Calculated properties

formula & symmetry & case & theory & remark & calculated band gap [eV] \\
\hline
InGa2V3C3Ge3 & - & 2D slab & WC & - & 0.00 \\
(110) SrSbS2I surface & P21/m & 8.4 Å film & HISS & doubtful: the cells may differ in a second way, such as a distortion that only some of them made, so their differences needn't come from the stated change & 3.23 \\